DFT results

* ordered CoAs$_{0.75}$P$_{0.25}$ in Pm, no. 6: r2SCAN net magnetization 0.15 T, spin polarization ratio at the Fermi level 48 %
* Li$_{2}$MnVP$_{2}$O$_{10}$H$_{2}$ in P$\bar{1}$, no. 2: r2SCAN+U largest sphere-integrated spin magnetic moment 3.42 μ_B
* Au$_{2}$YLa$_{2}$ in P4/mbm, no. 127: r2SCAN free-carrier plasma frequency 2.64 eV, RMS Fermi velocity 2.72 ×10⁵ m/s, λ × ρ$_{0}$ 21.0 ×10⁻¹⁶ Ω m², ω$_{p}$,min 2.54 eV, max. plasma freq. 2.82 eV, product of resistivity and electron mean free path along the most favourable axis 17.3 ×10⁻¹⁶ Ω m²
* Co$_{5}$LaP$_{2}$ in Immm, no. 71: r2SCAN Θ$_{CW}$ 130 K
* Bi$_{3}$Pd$_{4}$MgSr$_{2}$ in P$\bar{4}$m2, no. 115: r2SCAN+rVV10 product of resistivity and electron mean free path along the least favourable axis 34.9 ×10⁻¹⁶ Ω m²
* O3-CrKO$_{2}$: r2SCAN+U ⟨V$_{Bader}$⟩(K) 15.4 Å³, ⟨V$_{Bader}$⟩(Cr) 8.1 Å³, ⟨V$_{Bader}$⟩(O) 12.3 Å³
* Hg$_{3}$Sb$_{2}$At$_{2}$ in P$\bar{1}$, no. 2: r2SCAN+rVV10 convex hull distance ΔE$_{hull}$ 19 meV atom⁻¹, D$_{calc}$ 8.72 g cm⁻³, energy of formation including the spin-orbit interaction -0.083 eV atom⁻¹
* C$_{13}$H$_{8}$Br$_{3}$CuN$_{2}$O in Pc, no. 7: r2SCAN+rVV10 principal component of the electric field gradient at the copper site 12.8 ×10²¹ V/m², EFG asymmetry parameter η at the Cu site 0.36, magnitude of e²qQ/h at the Cu site 67.8 MHz, highest pure quadrupole resonance frequency of copper 34.6 MHz, principal component of the electric field gradient at the oxygen site 14.3 ×10²¹ V/m², EFG asymmetry parameter η at the O site 0.34